Computed values

Al$_{3}$Ru$_{2}$ in I4/mmm, Nb solute, chemical potentials bounded by the elemental phases or spontaneous vacancy formation, competing compounds not considered by DFT (r2SCAN) (remark: this method missed its lab check; this route is in doubt) => equilibrium activation energy of diffusion by Ru vacancies, from its most stable site (Ru-rich) 8.54 eV, equilibrium activation energy of diffusion by Al vacancies, from its most stable site (Ru-rich) 3.28 eV, equilibrium activation energy of diffusion by Ru vacancies, from its most stable site (Al-rich) 3.65 eV, equilibrium activation energy of diffusion by Al vacancies, from its most stable site (Al-rich) 4.77 eV